r2SCAN+rVV10 predicts that SnNbS2 (P21/c) has a compression modulus of 63 GPa.